cubic ZnS (F-43m) with Br/(Br+S) = 6.25% (1.6×10²¹ cm⁻³), neutral dopants arranged periodically, fixed undoped r2SCAN cell, without spin-orbit interaction; r²SCAN (remark: not checked against measurements; the sampled k-points may miss some valleys); electron Fermi energy (E_F − E_c) with the donors replaced by host atoms and their electrons compensated by jellium: 1.183 eV
Sn-doped InSb (F-43m, 2.3×10²⁰ cm⁻³, 1.56% of In sites substituted), regular array of uncharged dopant atoms, r2SCAN+rVV10-optimized cell of the undoped host, spin-orbit effects omitted; TASK on r2SCAN geometries (remark: not checked against measurements); electron Fermi energy (E_F − E_c) from the unperturbed host band structure at the same carrier concentration: 0.899 eV; density of states at E_F with the host bands unperturbed and E_F shifted to give the same electron concentration: 1.9e+21 per eV per cm³
MgZnO₂ in space group Pmc2₁ with 3.12% Si substitution on the Mg sublattice, 6.6×10²⁰ cm⁻³, long-range-ordered alloy, regularly spaced neutral dopants, constrained to the pristine r2SCAN cell, no SO coupling; r²SCAN (remark: not checked against measurements); electron Fermi energy (E_F − E_c) from the unperturbed host band structure at the same carrier concentration: 1.096 eV; density of states at E_F with the host bands unperturbed and E_F shifted to give the same electron concentration: 2.3e+21 per eV per cm³
cubic BN (F-43m) with Sn on 3.12% of the B sites (2.7×10²¹ cm⁻³), periodic array of neutral dopants, at the undoped r2SCAN lattice, no spin-orbit coupling; HSE06 on r2SCAN geometries (remark: not checked against measurements); electron Fermi energy (E_F − E_c) with the donors replaced by host atoms and their electrons compensated by jellium: 0.790 eV
Zn₂SnO₄ (P₄₁₂₂) doped to 1.5×10²¹ cm⁻³ with Ga on the Zn sublattice (6.25% of sites), ordered neutral dopants, site CN = 6 (O neighbors), undoped-host lattice (r2SCAN), site sym. 2, w/o SOC; r²SCAN (remark: not checked against measurements; another form is close in energy, and other methods may prefer it); electron Fermi energy (E_F − E_c) with the donors replaced by host atoms and their electrons compensated by jellium: 1.388 eV
AlAs:Se (F-43m, [Se] = 1.4×10²¹ cm⁻³, 6.25% of the As sublattice), neutral dopants arranged periodically, fixed undoped r2SCAN cell, without spin-orbit interaction; HSE06 on r2SCAN geometries (remark: not checked against measurements); electron Fermi energy (E_F − E_c) from the unperturbed host band structure at the same carrier concentration: 0.499 eV; density of states at E_F with the host bands unperturbed and E_F shifted to give the same electron concentration: 5e+21 per eV per cm³
MgZnO2 (Pmc21) with In on 3.12% of the Mg sites (6.6×10²⁰ cm⁻³), ordered alloy, periodic array of neutral dopants, at the undoped r2SCAN lattice, no spin-orbit coupling; r²SCAN (remark: not checked against measurements); ε_F − ε_c: 0.675 eV
3C-SiC (F-43m) with Se on 1.56% of the C sites (7.6×10²⁰ cm⁻³), periodic array of neutral dopants, at the undoped r2SCAN lattice, no spin-orbit coupling; HSE06 on r2SCAN geometries (remark: not checked against measurements); electron Fermi energy (E_F − E_c) from the unperturbed host band structure at the same carrier concentration: 0.658 eV; density of states at E_F with the host bands unperturbed and E_F shifted to give the same electron concentration: 3.9e+21 per eV per cm³
BP (F-43m) with C on 1.56% of the B sites (6.7×10²⁰ cm⁻³), periodic array of neutral dopants, at the undoped r2SCAN lattice, no spin-orbit coupling; HSE06 on r2SCAN geometries (remark: not checked against measurements); electron Fermi energy (E_F − E_c) from the unperturbed host band structure at the same carrier concentration: 0.200 eV; density of states at E_F with the host bands unperturbed and E_F shifted to give the same electron concentration: 5.2e+21 per eV per cm³
MgZnO₂ in space group Pmc2₁ with 3.12% Hf substitution on the Mg sublattice, 6.6×10²⁰ cm⁻³, long-range-ordered alloy, regularly spaced neutral dopants, constrained to the pristine r2SCAN cell, no SO coupling; TASK on r2SCAN geometries (remark: not checked against measurements); electron Fermi energy (E_F − E_c) from the unperturbed host band structure at the same carrier concentration: 1.021 eV; density of states at E_F with the host bands unperturbed and E_F shifted to give the same electron concentration: 2.3e+21 per eV per cm³
anatase TiO₂ (I41/amd) with Cl at 0.781% of the O positions and a dopant density of 4.6 × 10²⁰ /cm³, neutral dopant superlattice, lattice fixed at the undoped r2SCAN value, C_s site, without SOC; LAK on r2SCAN geometries (remark: not checked against measurements; another form is close in energy, and other methods may prefer it); electron Fermi energy (E_F − E_c) with the donors replaced by host atoms and their electrons compensated by jellium: 0.206 eV
In₂O₃ (Ia-3) doped with niobium to 4.8×10²⁰ cm⁻³ (1.56% of the indium sites), ordered neutral dopants, site CN = 6 (O neighbors), undoped-host lattice (r2SCAN), site sym. 2, w/o SOC; r²SCAN (remark: not checked against measurements); electron Fermi energy (E_F − E_c) with the donors replaced by host atoms and their electrons compensated by jellium: 1.212 eV
rutile GeO2 (P42/mnm) with Cl on 1.04% of the O sites (7.5×10²⁰ cm⁻³), periodic array of neutral dopants, at the undoped r2SCAN lattice, no spin-orbit coupling; r²SCAN (remark: not checked against measurements); ε_F − ε_c: 0.878 eV
P-doped Si₃Ge (P-4m2, 1.04% of Si sites substituted, 3.8×10²⁰ cm⁻³), ordered alloy, neutral dopant array, 4 Si nearest neighbours, unrelaxed cell (undoped r2SCAN lattice), site symmetry -42m, SOC off; LAK on r2SCAN geometries (remark: not checked against measurements; another form is close in energy, and other methods may prefer it; the sampled k-points may miss some valleys); electron Fermi energy (E_F − E_c) with the donors replaced by host atoms and their electrons compensated by jellium: 0.266 eV
InN in the P63mc structure containing 8.9×10²⁰ sulfur impurities per cubic centimeter on 2.78% of the nitrogen lattice positions, neutral dopants arranged periodically, fixed undoped r2SCAN cell, without spin-orbit interaction; LAK on r2SCAN geometries (remark: not checked against measurements); electron Fermi energy (E_F − E_c) from the unperturbed host band structure at the same carrier concentration: 1.516 eV; density of states at E_F with the host bands unperturbed and E_F shifted to give the same electron concentration: 1.6e+21 per eV per cm³
ZnSe:Br (F-43m, [Br] = 1.4×10²¹ cm⁻³, 6.25% of the Se sublattice), neutral dopants arranged periodically, fixed undoped r2SCAN cell, without spin-orbit interaction; HSE06 on r2SCAN geometries (remark: not checked against measurements); electron Fermi energy (E_F − E_c) from the unperturbed host band structure at the same carrier concentration: 1.405 eV; density of states at E_F with the host bands unperturbed and E_F shifted to give the same electron concentration: 5.7e+21 per eV per cm³
GaP:Te (F-43m, [Te] = 1.5×10²¹ cm⁻³, 6.25% of the P sublattice), neutral dopants arranged periodically, fixed undoped r2SCAN cell, without spin-orbit interaction; r²SCAN (remark: not checked against measurements; the sampled k-points may miss some valleys); ε_F − ε_c: 0.374 eV
C-doped InN (P63mc, 6.25% of In sites substituted, 2.0×10²¹ cm⁻³), neutral dopant superlattice, lattice fixed at the undoped r2SCAN value, C_s site, without SOC; TASK on r2SCAN geometries (remark: not checked against measurements; the host is distorted throughout the cell; the Fermi level is uncertain); ε_F − ε_c: 1.751 eV
Zn2SnO4 (P4122) with Al on 3.12% of the Zn sites (7.7×10²⁰ cm⁻³), periodic array of neutral dopants, site beside 6 O, at the undoped r2SCAN lattice, no spin-orbit coupling; TASK on r2SCAN geometries (remark: not checked against measurements); ε_F − ε_c: 0.882 eV
Zn₂SnO₄ (P₄₁₂₂) containing 7.7×10²⁰ cm⁻³ substitutional Mo on Zn sites (3.12% site fraction), periodic neutral impurity centers, 6 O in the first coordination shell, pristine r2SCAN lattice vectors, non-SOC calculation; TASK on r2SCAN geometries (remark: not checked against measurements); ε_F − ε_c: 0.874 eV
S-doped GaAlAs₂ (P-4m2, 1.4×10²¹ cm⁻³, 6.25% of As sites substituted), long-range-ordered alloy, regularly spaced neutral dopants, constrained to the pristine r2SCAN cell, no SO coupling; LAK on r2SCAN geometries (remark: not checked against measurements; the sampled k-points may miss some valleys); ε_F − ε_c: 0.467 eV
Zn2SnO4 (P4122) with Al on 6.25% of the Zn sites (1.5×10²¹ cm⁻³), periodic array of neutral dopants, site beside 6 O, at the undoped r2SCAN lattice, site symmetry 2, no spin-orbit coupling; TASK on r2SCAN geometries (remark: not checked against measurements); ε_F − ε_c: 1.265 eV
cubic SrTiO₃ (Pm-3m) doped with H on 1.23% of the O sites (6.2×10²⁰ cm⁻³), neutral dopants arranged periodically, fixed undoped r2SCAN cell, without spin-orbit interaction; r²SCAN (remark: not checked against measurements); electron Fermi energy (E_F − E_c) with the donors replaced by host atoms and their electrons compensated by jellium: 0.112 eV
Zn₂SnO₄ (P₄₁₂₂) doped to 1.5×10²¹ cm⁻³ with Ta on the Sn sublattice (12.5% of sites), neutral dopants arranged periodically, fixed undoped r2SCAN cell, without spin-orbit interaction; r²SCAN (remark: not checked against measurements); ε_F − ε_c: 1.286 eV